We ran HISS on N_O in amorphous In-Ga-Zn-O (In:Ga:Zn = 1:1:2) (O site originally coordinated by three Zn (1.93, 2.01, 2.11 Å) and one In (2.08 Å)) (remark: a learned potential made the glass; not checked against measurements, and a related check on crystals missed; a single hole may be bound too weakly; one site in one model) and found that its (0/+) thermodynamic transition level below the conduction band edge is 1.47 eV, its (-/0) thermodynamic transition level below the conduction band edge is 0.81 eV, its (0/+) thermodynamic transition level above the valence band edge is 1.96 eV and its (-/0) thermodynamic transition level above the valence band edge is 2.62 eV.

We ran HSE06 (relaxed in HSE06) on Cl_O in amorphous In-Ga-Zn-O (In:Ga:Zn = 1:3:2) (on the oxygen site formerly bound to gallium at 1.84 and 2.01 Å and to zinc at 1.98 and 2.16 Å) (remark: a learned potential made the glass; not checked against measurements; one site in one model; the ion has left its site, so it's more like an interstitial near a neutral vacancy; a lower form of another sort isn't counted) and found that its (-/+) thermodynamic transition level below the conduction band edge is -0.23 eV.